- PdAu7 (Fm-3m): r2SCAN+rVV10 compression modulus 171 GPa
- Pd4As3Se5 (R3): DFT-r2SCAN compression modulus 100 GPa
- NaSrTa2O6 (Cmmm): DFT-r2SCAN compression modulus 169 GPa
- Ag2Ga2Se3S (No. 5): r2SCAN+rVV10 compression modulus 53 GPa
- Y3O4Br (No. 63): DFT-r2SCAN compression modulus 112 GPa
- W2GaC (No. 194): DFT-r2SCAN compression modulus 226 GPa
- BaHf4N6 (No. 63): DFT-r2SCAN compression modulus 193 GPa
- RhPS (P213): DFT-r2SCAN compression modulus 173 GPa
- CuSiPSe (No. 160): r2SCAN+rVV10 compression modulus 92 GPa
- BiNi7S16 (No. 148): DFT-r2SCAN compression modulus 86 GPa
- LuSnF7 (No. 14): DFT-r2SCAN compression modulus 58 GPa
- ZrFeSb (No. 216): DFT-r2SCAN compression modulus 115 GPa
- ZnSnF4 (No. 2): r2SCAN+rVV10 compression modulus 47 GPa
- Pr5PdSb2 (Pnma): r2SCAN+rVV10 compression modulus 56 GPa
- Pr7P5Te (Cmcm): DFT-r2SCAN compression modulus 67 GPa
- NaTl-type NaIn: DFT-r2SCAN compression modulus 28 GPa
- Ti2Nb3Mo4 (No. 164): DFT-r2SCAN compression modulus 193 GPa
- UCo6Ge6 (P6/mmm): DFT-r2SCAN compression modulus 179 GPa
- NdBi2O4I (No. 123): DFT-r2SCAN compression modulus 69 GPa
- Pr2SiP (No. 63): DFT-r2SCAN compression modulus 77 GPa
- Ti3Te4 (No. 12): DFT-r2SCAN compression modulus 53 GPa
- ZrN (No. 194): DFT-PBEsol compression modulus 267 GPa [lab value: ZrN (Fm-3m): bulk modulus 248 GPa]
- HfTa2GeC2 (P63/mmc): DFT-r2SCAN compression modulus 232 GPa
- Lu11Y12HfO26(O2)11 (No. 1): DFT-r2SCAN compression modulus 165 GPa